DFT results

Q: What does r2SCAN give for a Zn atom (bonded to 4 O; to 5 O without the defect; 2.28 Å from the defect) at an O vacancy holding one H (charge +1; as H on metal; the missing O was bonded to 1 In, 1 Ga and 2 Zn; nearest metals In at 2.0 Å, Zn at 2.1 Å, Zn at 2.3 Å, Ga at 2.5 Å and In at 3.6 Å) in amorphous InGaZnO_x (In/Ga/Zn molar ratio 3/2/1) (remark: not checked against measurements; a learned potential made the glass; includes a lasting rearrangement of the glass; without the cell's charged background, about 0.2 eV higher per unit of positive charge; with the core hole its sign may differ)?
A: The initial-state Zn 1s core-level binding energy shift relative to the Zn average in the defect-free film is 0.43 eV and the initial-state zinc 1s core-electron binding energy minus that of the same atom without the defect is 0.52 eV.

Task: estimate the ωB97M-V/SMD//B3LYP-D4 result for the third transition state in the aqueous cleavage of the Si-O bond of Si(OH)3-OH by water (helped by HF) (3 further explicit waters, etchant at 1 mol/L, associative path; at this point: H transfer).
Answer: Wiberg index of the scissile Si–O bond to the leaving group 0.49, IAO partial charge of the central Si 1.88 e and q_IAO(leaving O) -0.80 e

Q: What does HSE06 (relaxed in HSE06) give for interstitial molecular O2 in amorphous gallium zinc oxide (Ga:Zn = 2:1) (Fermi level at the conduction band minimum, against O2 gas) (remark: a learned potential made the glass; not checked against measurements, and a related check on crystals missed; without dispersion)?
A: The formation energy SD over void-adjacent sites (net charge 0) is 0.34 eV, the formation energy SD over void-adjacent sites (net charge -1) is 0.33 eV and the formation energy SD over void-adjacent sites (net charge -2) is 0.50 eV.

Task: estimate the PBEsol on r²SCAN geometries result for molybdenum interstitial in amorphous ZrO2 (charge +5, Fermi level at mid-gap, mean over cells' lowest sites) (remark: not checked against measurements; a learned potential made the glass).
Answer: solution energy referenced to bulk Mo -0.21 eV and E_sol (ref. free Mo atom) -7.33 eV

Q: What does PBEsol give for the band of the bend of OH bonded to Si (mixed with the antisymmetric Al-O stretch of OH bonded to Al; the lower in wavenumber of 2 such; one mode per cell) at the reacting site before the step Al-O-H* + Hf(NMe2)4 → Al-O-Hf(NMe2)3* + HNMe2 (earlier: AlMe3 monomer binds at O-H and loses Me as CH4, then H2O replaces the grafted group's Me with OH, releasing CH4 (twice)) on (101) surface of α-cristobalite SiO2 with 4.9 Q³ silanols/nm² (1.6 nm² cell) (remark: not checked against measurements; less sure, as it couples to atoms that were held; rough, from few k-points)?
A: The IR intensity per cell summed over both in-plane directions is 390 km/mol.

Q: What does PBEsol give for the molybdenum-containing Σ = 3 (112)[1-10] symmetrical tilt boundary in face-centred cubic Cu (substituting for Cu, 3.19 solute atoms per nm²) (remark: the functionals differ on the solute's moment)?
A: The Mo impurity moment is 0.00 μ_B.

Q: What does optB86b-vdW on r²SCAN geometries give for an In_i center in MoN (space group Pnma, #62) (remark: not checked against measurements; the perfect host can distort, which makes this less sure; it pushes an atom of Mo off its site)?
A: The solution energy of In relative to bulk In is 10.95 eV.

Q: What does B3LYP-D4/C-PCM give for the aqueous cleavage of the Si-Ge bond of Si(GeH3)(SiH3)(OH)-GeH3 (a cluster model of SiGe) by HF2⁻ (3 further explicit waters, etchant at 1 mol/L, associative path) (remark: this method missed its lab check; ωB97M-V's barriers for Ge and SiGe are far above those from measured etch rates)?
A: The ΔG at 25 °C from the lower to the upper of the two points defining the ωB97M-V barrier is 64.6 kJ mol⁻¹.